{"formula": "CdIn₂GeAs₄", "sg": "I-42m, #121", "xc": "HSE06 with spin-orbit coupling where it matters, over all directions", "me* [m_e]": 0.04}
{"formula": "SrBi2Ta2O9", "sg": "I4/mmm", "xc": "r2SCAN, without spin-orbit coupling, over all directions", "me* [m_e]": 0.54}
{"formula": "ThZnAsN", "sg": "P4/nmm, #129", "xc": "HSE06 with spin-orbit coupling where it matters, over all directions", "me* [m_e]": 0.25}
{"formula": "Ag₂BeSnS₄", "sg": "I-42m, #121", "xc": "HSE06 with spin-orbit coupling where it matters, over all directions", "me* [m_e]": 0.25}
{"formula": "zinc-blende magnesium selenide", "sg": "F-43m, #216", "xc": "DFT (r2SCAN)", "me* [m_e]": 0.22}
{"formula": "scheelite strontium tungstate", "xc": "HSE06 with spin-orbit coupling where it matters, over all directions", "me* [m_e]": 3.26}
{"formula": "α-germanium", "xc": "HSE06 with spin-orbit coupling where it matters, over all directions", "me* [m_e]": 0.12, "lab value": "electron mass = 0.082 m_e (light electrons (smaller of two masses))"}
{"formula": "In3AsSe6", "sg": "P-1", "xc": "HSE06 with spin-orbit coupling where it matters, over all directions", "me* [m_e]": 0.31}